First-principles data

Task: estimate the DFT (PBEsol) result for CoCuAl (I4mm) (ε_[100] = -0.75%, uniaxial).
Answer: calculated band gap 0.00 eV

Q: What does vdW-DF2 give for WMoC (Pca2_1) (ε_[001] = -1.6%, uniaxial)?
A: The density of states within about 0.4 eV of the Fermi level is 0.552 states/eV per atom.